r2SCANh run on rhombohedral SrHgO2 (space group R-3m, No. 166) finished: calculated min. direct gap = 4.04 eV, theoretical density = 6.61 g/cm^3, E_hull (compound itself excluded from the hull) = -163 meV atom⁻¹